DFT results

At the PBEsol level, a sheet of CrSBr shows an ionization potential of 5.84 eV.